compound; method; net Bader charge on the adsorbate [e]; work function change on adsorption (one adsorbate per 1.11 nm²) [eV]; highest harmonic wavenumber of the adsorbate [cm-1]
adsorbed CH2C(O)CHC(CH)O on Mo(321); rev-vdW-DF2; -2.35; -0.16; 3063